First-principles data

sinoite (Si2N2O), pair made of a H interstitial and a N-on-O antisite defect, charge -1, spin 1/2, about Cs symmetry, nucleus: H with 1 N at 1.03 Å, part of the defect, 2.42 Å from the atom with the most spin by DFT-HSE06 (remark: this charge is never the stable one) -> principal ¹H hyperfine value (smallest in size) 152 MHz, principal ¹H hyperfine value (middle in size) 152 MHz, principal ¹H hyperfine value (largest in size) 155 MHz
beta-Si3N4 [P63/m], Mg on Si's site next to interstitial H, charge 0, spin 1/2, about Cs symmetry, nucleus: H with 1 N at 1.03 Å and 1 Mg at 2.12 Å, part of the defect, 3.75 Å from the atom with the most spin by DFT-HSE06 -> principal ¹H hyperfine value (smallest in size) -0.99 MHz, principal ¹H hyperfine value (middle in size) -1.23 MHz, principal ¹H hyperfine value (largest in size) 2.17 MHz
4H-SiC, pair made of a H interstitial and N replacing C, 4H polytype, charge +1, spin 1/2, on the quasi-cubic site of C, about Cs symmetry, nucleus: H with 3 Si at 1.92 to 2.00 Å and 3 C at 2.06 to 2.12 Å, part of the defect and with the most spin by DFT-HSE06 (remark: this charge is never the stable one) -> principal ¹H hyperfine value (smallest in size) 999 MHz, principal ¹H hyperfine value (middle in size) 1001 MHz, principal ¹H hyperfine value (largest in size) 1008 MHz
Si, pair made of a H interstitial and an Au substitutional, charge 0, spin 1, about Cs symmetry, nucleus: H with 1 Si at 1.69 Å and 1 Au at 1.71 Å, part of the defect, 1.71 Å from the atom with the most spin by DFT-HSE06 (remark: the ground state is unsure) -> principal ¹H hyperfine value (smallest in size) -12.2 MHz, principal ¹H hyperfine value (middle in size) -15.8 MHz, principal ¹H hyperfine value (largest in size) -16.9 MHz
m-HfO2, pair made of a H interstitial and La replacing Hf, charge -1, spin 1/2, about C1 symmetry, nucleus: H with 1 O at 0.98 Å, 1 Hf at 2.37 Å and 1 La at 2.83 Å, part of the defect, 2.37 Å from the atom with the most spin by DFT-HSE06 (remark: this charge is never the stable one) -> principal ¹H hyperfine value (smallest in size) 3.80 MHz, principal ¹H hyperfine value (middle in size) 4.90 MHz, principal ¹H hyperfine value (largest in size) 11.0 MHz
monoclinic InGaZnO4 [No. 10], pair made of a H interstitial and an In monovacancy, Ga and Zn ordered in rows, charge -1, spin 1/2, on the In site with 6 O at a mean 2.19 Å, about Cs symmetry, nucleus: H with 1 O at 0.97 Å, part of the defect, 3.57 Å from the atom with the most spin by DFT-HSE06 -> principal ¹H hyperfine value (smallest in size) -1.70 MHz, principal ¹H hyperfine value (middle in size) -1.75 MHz, principal ¹H hyperfine value (largest in size) 3.49 MHz
monoclinic HfZrO4 [No. 7], pair made of a H interstitial and a H interstitial, polar orthorhombic phase, Hf and Zr in alternate (001) planes, charge -1, spin 1/2, about C1 symmetry, nucleus: H with 1 H at 0.82 Å, 1 Hf at 2.18 Å and 2 Zr at 2.22 to 2.48 Å, part of the defect, 2.63 Å from the atom with the most spin by DFT-HSE06 (remark: this charge is never the stable one) -> principal ¹H hyperfine value (smallest in size) 70.9 MHz, principal ¹H hyperfine value (middle in size) 77.6 MHz, principal ¹H hyperfine value (largest in size) 104 MHz
HfSiO4 [I41/amd], interstitial H next to interstitial H, charge -1, spin 1/2, about C2 symmetry, nucleus: H with 1 H at 1.24 Å and 1 Si at 1.58 Å, part of the defect and with the most spin, mean of 2 alike by DFT-HSE06 (remark: this charge is never the stable one) -> principal ¹H hyperfine value (smallest in size) 547 MHz, principal ¹H hyperfine value (middle in size) 551 MHz, principal ¹H hyperfine value (largest in size) 574 MHz